Compound, Space group, Case, Theory, Remark, Result
GaIn₂SeS₃, P3m1, "sheet, 1 monolayer", rev-vdW-DF2, -, formation enthalpy -0.5 eV/atom
VTi₃O₈, C2/m, -, PBEsol, doubtful, D(E) averaged from about 0.4 eV below to about 0.4 eV above E_F 0.286 states/eV per atom; spin polarisation near the Fermi level 83.04 %